Simulation summary

ScAlO3 (scandium aluminate) (R32)
functional: HSE06
calculated Eg: 6.30 eV

NdFeB3C (Pbam)
functional: PBE
volume: 10.0 Å³/atom

B2 ScRu (Pm-3m), -0.75% biaxial strain in the (001) plane
functional: PBE
remark: without LO-TO splitting
highest-frequency Γ mode without LO–TO splitting: 214 cm-1

CaIn2Si2 (P4mm), biaxially strained by +3% in the (001) plane
functional: MACE-MPA-0 (machine-learned potential)
strain energy: 4.858 meV atom⁻¹
half-trace of the in-plane stress tensor (compression negative): 0.871 GPa